Calculated properties

According to r2SCAN, orthorhombic intermetallic BaCuSn2 (Cmcm) has a Fermi-surface rms of the electron group velocity of 0.66 ×10⁶ m/s, an ω_log of 9.1 meV, a root-mean-square phonon energy ħω_2 weighted by electron–phonon coupling of 11 meV, an electron-phonon coupling constant λ times mean square phonon energy of 54 meV², a phonon energy at which the cumulative electron-phonon coupling λ(ω) reaches half its total of 9.0 meV and a ħω_max of 22 meV.

According to PBEsol with spin–orbit coupling, hexagonal Hf (P6/mmm) has a Fermi-surface rms of the electron group velocity of 0.40 ×10⁶ m/s, an ω_log of 11 meV, a root-mean-square phonon energy ħω_2 weighted by electron–phonon coupling of 12 meV, an electron-phonon coupling constant λ times mean square phonon energy of 65 meV², a phonon energy at which the cumulative electron-phonon coupling λ(ω) reaches half its total of 11 meV and a ħω_max of 20 meV.